Simulation summary

## CH3NH2* → CH3NH* + H* step on the (101) face of Al/Cu-terminated θ-CuAl2
RPBE//rev-vdW-DF2 results
remark: not checked against measurements
reaction energy relative to isolated adsorbed species, without coadsorbate interactions: -0.14 eV

## hafnium zirconate [Pc], Mn_Hf center, polar orthorhombic phase, Hf and Zr in alternate (001) planes, charge +1, spin 2, about C1 symmetry, nucleus: O with 2 Hf at 2.01 to 2.23 Å and 1 Zr at 2.16 Å, 4.01 Å from the atom with the most spin
r2SCAN on HSE06 geometries results
remark: a state with opposed spins is lower; the ground state is unsure
¹⁷O quadrupolar coupling constant CQ: 1.60 MHz
spin-up minus spin-down electron count in the atom's Voronoi cell: 0.062 electrons

## (P, Li) co-doped rutile TiO2 with 3 P and 1 Li on Ti sites in 16 formula units, stress-free P1 phase, most stable arrangement tested, ideal rutile frame with a ≤ b, single-domain state at fixed strain and 0 K
PBEsol results
remark: the same calculation in r2SCAN+rVV10 missed its lab check; the rutile cell can't hold a distortion that may lower it; the cell is polar, so this may be a frozen ferroelectric's response; undoped rutile TiO2 comes out much too soft
dielectric constant along c between fields of ±1 MV/cm: 51.6
P(1 MV/cm) − P(0) along c in the stiffer sense: 4.40 μC/cm²
energy storage density at 1 MV/cm in the stiffer direction along the c axis: 2.18 J/cm³
P(1 MV/cm) − P(0) along c in the softer sense: 4.55 μC/cm²
c-axis energy storage density (ESD) at 1 MV/cm for the softer polarity: 2.29 J/cm³

## B3-type GaN with Nd at 25% cation-site occupancy, zero stress, one Ga36Nd12N48 special quasirandom structure (SQS)
LDA results
remark: not checked against measurements
relative energy (wurtzite phase = 0): 69.4 meV per formula unit

## monoclinic hafnium(IV) oxide [P21/c], S_O-V_O, O sites with 3 Hf ligands, mean bond length 2.08 Å, and 3 Hf ligands, mean bond length 2.08 Å, net spin moment 1 μB when the charge is +3 and 0 μB when it is +2, metastable geometry at charge +2
DD-r2SCAN results
remark: it has rearranged away from the named sites; one charge is never the lowest (negative U); such values missed their lab check
vertical emission energy for radiative capture of an electron by the defect in charge state +3: 3.73 eV
vertical optical ionization energy, electron to the conduction band, initial charge state +2: 6.11 eV

## Be on Ta's site in amorphous Ru50Ta50, mean over sites
r2SCAN results
remark: not checked against measurements; a learned potential made the glass; only 2 sites gave a value
substitution energy relative to bulk Be and bulk Ta: 0.68 eV

## RP-phase Sr5Ti4O13 with 1 Hf_Ti per 2 f.u., stress-free, space group P1, the ideal Ruddlesden-Popper cell's axes a ≤ b, single domain at 0 K and fixed strain
PBEsol results
remark: the same calculation in r2SCAN+rVV10 missed its lab check; functionals disagree on whether it's polar; seems to include a switch that may be irreversible; the cell is polar, so this may be a frozen ferroelectric's response
εr along b between E = −1 and +1 MV/cm: 161
induced polarisation along the b axis at 1 MV/cm, in the stiffer sense: 11.58 μC/cm²
Wst (1 MV/cm, E ∥ b, stiffer sense): 4.54 J/cm³
change in polarization on applying 1 MV/cm along the softer of the ±b directions: 16.77 μC/cm²
volumetric capacitive energy density at 1 MV cm⁻¹ along b, for the field sign giving the larger induced polarization: 4.56 J/cm³

## diamond (carbon), As_C-C_i, global-minimum configuration found for each charge state
HSE06 results
ΔE^f (q = 0, hydrostatic, ΔV/V0 = -1.5%): 920 meV
ΔE^f (q = 0, hydrostatic, ΔV/V0 = +1.5%): -896 meV
ΔEf at -2% biaxial strain in the (001) plane, lowest-energy defect orientation, q = 0: 1319 meV
ΔEf at +2% biaxial strain in the (001) plane, lowest-energy defect orientation, q = 0: -2492 meV
ΔE_form (-1% strain, uniaxial stress ∥ [110], q = 0, most stable orientation): 265 meV
ΔE_form (+1% strain, uniaxial stress ∥ [110], q = 0, most stable orientation): -694 meV

## nitrided SiO2/4H-SiC (polar faces), Si atom (bonded to 1 H at 1.80 Å and 3 C at 1.81 Å; bonded to the added H; 3.8 Å into the 4H-SiC from the interface at the Si face (0001) of 4H-SiC) at interstitial H (charge +1; 2.0 Å into the 4H-SiC from the interface at the Si face (0001) of 4H-SiC) in a stack
r2SCAN ΔSCF on HSE06 geometries results
remark: atoms' shifts narrowly missed their lab check; one small model of the interface; the frozen core made Si's shifts 12% too large in test molecules
ΔEB(Si 2p) relative to the same atom in the defect-free system: 1.10 eV

## the intermediate in the aqueous cleavage of the Sn-O bond of Sn(OH)F2-OSn(OH)3 (a cluster model of SnO2) by HF, 3 further explicit waters, etchant at 1 mol/L, a path on which the metal first binds the new group; at this point: with the bond whole and a new group other than water on the metal
B3LYP-D4/C-PCM results
r(Sn–O_leaving): 2.108 Å

## beta-gallium sesquioxide, N_O-Sn_Ga, charge +1, spin 1/2, on the Ga site with 6 O at a mean 2.00 Å and the O site with 3 Ga at a mean 1.87 Å, about Cs symmetry, nucleus: O with 3 Ga at 1.84 to 1.97 Å, 2.91 Å from the atom with the most spin
DD-PBE0 on HSE06 geometries results
¹⁷O isotropic hyperfine coupling constant: -6.67 MHz
¹⁷O anisotropic HFCC A_aniso (A∥ = A_iso + 2A_aniso): -5.21 MHz
¹⁷O quadrupolar coupling constant CQ: 5.97 MHz
spin-up minus spin-down electron count in the atom's Voronoi cell: 0.029 electrons

## gaseous TaCl2, name: tantalum dichloride
binary-encounter-Bethe (BEB) theory on G0W0 levels//ωB97X-D3(BJ) results
remark: not checked against measurements; a ground state's spin is unsure
total electron-impact ionization cross section Q_ion(10 eV): 0.484 Å²
total electron-impact ionization cross section Q_ion(12 eV): 1.07 Å²
total electron-impact ionization cross section Q_ion(15 eV): 3.01 Å²
total electron-impact ionization cross section Q_ion(20 eV): 6.14 Å²
total electron-impact ionization cross section Q_ion(30 eV): 9.78 Å²
total electron-impact ionization cross section Q_ion(50 eV): 12.2 Å²